Simulation summary

[DFT-r2SCAN] Sr2Ag16Hg (R3m): ρ = 9.07 g/cm3, energy relative to the most stable decomposition products = 16 meV/atom, atomisation energy per atom = 2.74 eV atom⁻¹, electronic DOS g(EF) = 0.32 per eV per atom
[r2SCAN+U+rVV10] LiNi2O4 (Imma): ρ = 4.89 g/cm3, energy relative to the most stable decomposition products = 1 meV/atom
[DFT-r2SCAN] Ni40Si16C (C2/m), no spin: ρ = 7.60 g/cm3, atomisation energy per atom = 5.07 eV atom⁻¹, electronic DOS g(EF) = 0.492 per eV per atom
[r2SCAN+rVV10] Er2ZnS4 (Pnma): ρ = 5.44 g/cm3, energy relative to the most stable decomposition products = 20 meV/atom
[r2SCAN+U] FeGeSbO6 (P-31c): ρ = 6.09 g/cm3, energy relative to the most stable decomposition products = 72 meV/atom
[DFT-r2SCAN] Zr3ZnGa3 (C2/m): ρ = 7.09 g/cm3, energy relative to the most stable decomposition products = 12 meV/atom, atomisation energy per atom = 4.50 eV atom⁻¹, electronic DOS g(EF) = 0.45 per eV per atom
[r2SCAN+rVV10] antiperovskite Sr3SnO (Pm-3m): ρ = 4.92 g/cm3, energy relative to the most stable decomposition products = -65 meV/atom, atomisation energy per atom = 4.17 eV atom⁻¹; vs lab value: density 4.78 g/cm³ (perovskite type)
[DFT-r2SCAN] TiNb4Mo3 (Im-3m): ρ = 8.73 g/cm3, energy relative to the most stable decomposition products = 37 meV/atom, atomisation energy per atom = 5.98 eV atom⁻¹, electronic DOS g(EF) = 1.15 per eV per atom
[DFT-r2SCAN] Zr10N8H (P-1): ρ = 7.05 g/cm3, energy relative to the most stable decomposition products = 26 meV/atom, atomisation energy per atom = 6.83 eV atom⁻¹, electronic DOS g(EF) = 0.37 per eV per atom
[r2SCAN+rVV10] BiAlO3 (Pcca): ρ = 7.15 g/cm3, energy relative to the most stable decomposition products = 48 meV/atom, atomisation energy per atom = 5.27 eV atom⁻¹; vs lab value: BiAlO3 (perovskite, R3c): density 8.201 g/cm³ (from unit-cell volume)
[DFT-r2SCAN] Sc3GaO6 (Ia-3): ρ = 4.38 g/cm3, energy relative to the most stable decomposition products = 45 meV/atom, atomisation energy per atom = 6.57 eV atom⁻¹
[DFT-r2SCAN] MgPdAl (Imma): ρ = 5.29 g/cm3, energy relative to the most stable decomposition products = 19 meV/atom, atomisation energy per atom = 3.79 eV atom⁻¹, electronic DOS g(EF) = 0.28 per eV per atom
[r2SCAN+rVV10] ordered MgSiAs1.5P0.5 (C2): ρ = 3.32 g/cm3, energy relative to the most stable decomposition products = 2 meV/atom, atomisation energy per atom = 3.68 eV atom⁻¹
[DFT-r2SCAN] AgNbO3 (C2/m): ρ = 5.14 g/cm3, energy relative to the most stable decomposition products = 37 meV/atom, atomisation energy per atom = 5.62 eV atom⁻¹; vs lab value: AgNbO3 (perovskite type): density 6.782 g/cm³ (X-ray cell volume)
[r2SCAN+rVV10] Sr3RhSn3 (C2/m): ρ = 5.73 g/cm3, energy relative to the most stable decomposition products = 29 meV/atom, atomisation energy per atom = 3.89 eV atom⁻¹, electronic DOS g(EF) = 0.52 per eV per atom
[r2SCAN+rVV10] Sn15MoTe16 (Im-3m): ρ = 6.52 g/cm3, energy relative to the most stable decomposition products = 59 meV/atom, atomisation energy per atom = 3.29 eV atom⁻¹, electronic DOS g(EF) = 0.12 per eV per atom
[DFT-r2SCAN] LuBi7V24O72 (C2): ρ = 4.23 g/cm3, energy relative to the most stable decomposition products = 50 meV/atom, atomisation energy per atom = 5.57 eV atom⁻¹
[DFT-r2SCAN] HfNb3Al2C2 (P6_3/mmc): ρ = 7.42 g/cm3, energy relative to the most stable decomposition products = 46 meV/atom, atomisation energy per atom = 6.65 eV atom⁻¹, electronic DOS g(EF) = 0.31 per eV per atom
[r2SCAN+rVV10] potassium amide (KNH2) (P2_1/m): ρ = 1.81 g/cm3, energy relative to the most stable decomposition products = -100 meV/atom, atomisation energy per atom = 3.05 eV atom⁻¹; vs lab value: density 1.64 g/cm³ (298 K)
[DFT-r2SCAN] LaZrPt (P4/nmm): ρ = 9.07 g/cm3, energy relative to the most stable decomposition products = -39 meV/atom, atomisation energy per atom = 6.01 eV atom⁻¹, electronic DOS g(EF) = 0.78 per eV per atom
[DFT-r2SCAN] Cs2BaNb2O7 (C2/m): ρ = 5.81 g/cm3, energy relative to the most stable decomposition products = -6 meV/atom, atomisation energy per atom = 5.85 eV atom⁻¹
[DFT-r2SCAN] SrAg3As2 (R-3m): ρ = 6.31 g/cm3, energy relative to the most stable decomposition products = 107 meV/atom, atomisation energy per atom = 3.06 eV atom⁻¹, electronic DOS g(EF) = 0.32 per eV per atom
[DFT-r2SCAN] moganite-type aluminum phosphate: ρ = 2.62 g/cm3, energy relative to the most stable decomposition products = -78 meV/atom, atomisation energy per atom = 5.91 eV atom⁻¹; vs lab value: AlPO4 (trigonal, P3121): density 2.56 g/cm³ (single crystal, 298 K)
[r2SCANh] ordered Mg1.875Zn0.125C (F-43m): ρ = 2.79 g/cm3, energy relative to the most stable decomposition products = 193 meV/atom
[DFT-r2SCAN] Mg16Co15SnGe16 (I-42m): ρ = 5.64 g/cm3, energy relative to the most stable decomposition products = 41 meV/atom, atomisation energy per atom = 3.58 eV atom⁻¹, electronic DOS g(EF) = 0.44 per eV per atom
[DFT-r2SCAN] Tb2HfAl9 (P4/mmm): ρ = 5.60 g/cm3, energy relative to the most stable decomposition products = 28 meV/atom, electronic DOS g(EF) = 0.23 per eV per atom
[DFT-r2SCAN] Bi2MgHfO6 (R3): ρ = 8.78 g/cm3, atomisation energy per atom = 5.31 eV atom⁻¹
[DFT-r2SCAN] Hf36Al18BN18 (P-6m2), no spin: ρ = 10.52 g/cm3, atomisation energy per atom = 6.42 eV atom⁻¹, electronic DOS g(EF) = 0.319 per eV per atom
[DFT-r2SCAN] Sr2Mg2P3 (C2/m): ρ = 3.13 g/cm3, energy relative to the most stable decomposition products = 31 meV/atom, atomisation energy per atom = 3.61 eV atom⁻¹
[DFT (LDA)] TiNb3C4 (Cmmm): ρ = 7.36 g/cm3, energy relative to the most stable decomposition products = 1 meV/atom, electronic DOS g(EF) = 0.37 per eV per atom
[r2SCAN+rVV10] Ba4As4Se11 (Pnnm): ρ = 5.21 g/cm3, energy relative to the most stable decomposition products = 12 meV/atom, atomisation energy per atom = 3.82 eV atom⁻¹
[DFT-r2SCAN] Sr6HfO8 (Fm-3m): ρ = 5.31 g/cm3, energy relative to the most stable decomposition products = 24 meV/atom, atomisation energy per atom = 5.83 eV atom⁻¹